Computed values

With SevenNet-l3i5 (machine-learned potential), we obtain for the (11-20) InGaPSb surface in P3m1, No. 156 (6.4 Å thick) a surface energy per unit area of 0.26 J/m2.
Calculations on LuAP in R3c, No. 161 with PBE (remark: doubtful) yield an orientationally averaged effective hole mass (harmonic average) of 1.750 mₑ.